DFT results

When a parallel bilayer of H-WTe2 on PtS2 in AbC CaC stacking (sites lettered from the bottom, anions in capitals, strained to a common lattice) is calculated with HSE06-D3(BJ) on r2SCAN+rVV10 geometries (remark: not checked against measurements; sensitive to the layer spacing, which this method didn't relax), the energy relative to AbC AbA stacking is 157.46 meV per unit cell.